| Crystal | Space group | Case | Theory | Remark | Formation energy [eV] |
|---|---|---|---|---|---|
| monoclinic CrHf$_5$N$_6$ | No. 10 | neutral interstitial N (N$_\text{i}$), 24-atom cell, from the pure elements | DFT (PBEsol) | - | 1.8 |
| HfMnInS3 | Cmcm | neutral S vacancy (4-fold site), 36-atom cell, from the pure elements | r²SCAN+rVV10 | not the ground state; doubtful: it includes the strain energy of another functional's geometry | 4.0 |
| HfZrTiTe6 | P3m1 | neutral Zr interstitial, 36-atom cell, from the pure elements | PET-OMAD-S (machine-learned potential) | doubtful: it includes the strain energy of another functional's geometry | -1.2 |
| orthorhombic N$_3$Nb$_2$Ta | No. 44 | neutral missing Ta atom (v$_\text{Ta}$), 24-atom cell, from the pure elements | SevenNet-l3i5 (machine-learned potential) | - | 3.4 |
| trigonal AgIn$_3$Rh$_2$Y$_3$ | No. 157 | neutral missing In atom (v$_\text{In}$), 27-atom cell, from the pure elements | DFT (PBEsol) | - | 1.2 |
| Co7P4 | P-6m2 | neutral P vacancy (8-fold site), 33-atom cell, Co-rich | HSE06 hybrid DFT | doubtful: it includes the strain energy of another functional's geometry | 1.3 |
| Nb3Mo3AgAl | R3 | neutral vacancy on the Ag sublattice (V_Ag), 32-atom cell, from the pure elements | HSE06 hybrid DFT | doubtful: it includes the strain energy of another functional's geometry | 2.0 |
| tetragonal PRh$_3$Y | No. 107 | neutral interstitial P (P$_\text{i}$), 25-atom cell, from the pure elements | r²SCAN+rVV10+SOC | doubtful: it includes the strain energy of another functional's geometry | 0.2 |
| elpasolite BiCs$_2$F$_6$Na | - | neutral interstitial H (H$_\text{i}$), 30-atom cell, from the pure elements | MS1 | doubtful: it includes the strain energy of another functional's geometry | 2.6 |
| monoclinic CdO$_3$Zn$_2$ | No. 6 | neutral missing O atom (v$_\text{O}$) (site 1 of 6), 24-atom cell, from the pure elements | mBEEF | doubtful: it includes the strain energy of another functional's geometry | 2.9 |
| orthorhombic Ge$_3$In$_2$N$_8$Zn$_3$ | No. 35 | neutral missing N atom (v$_\text{N}$) (next to 3 Ge and 1 In), 32-atom cell, from the pure elements | HSE06 hybrid DFT | doubtful: it includes the strain energy of another functional's geometry | 2.2 |
| Ga5AlN6 | Pmm2 | neutral N vacancy (site 4 of 4), 48-atom cell, from the pure elements | r²SCAN+D4 | - | 4.5 |
| HNiOF | R3m | neutral O vacancy, 28-atom cell, from the pure elements | DFT (PBEsol) | - | 3.8 |
| hexagonal Ge$_7$Ni$_{12}$Pd$_2$ | No. 174 | neutral missing Ge atom (v$_\text{Ge}$) (site 1 of 3), 42-atom cell, from the pure elements | r²SCAN+rVV10 | - | 2.7 |
| Ca2Ir4Ga3Sn | P-4m2 | neutral Ir vacancy (site 1 of 3), 30-atom cell, from the pure elements | PET-MAD-S 1.6 (machine-learned potential) | - | 0.8 |
| monoclinic K$_2$NbO$_6$Ta | No. 8 | neutral missing O atom (v$_\text{O}$) (site 4 of 4), 30-atom cell, from the pure elements | r2SCAN meta-GGA | - | 6.3 |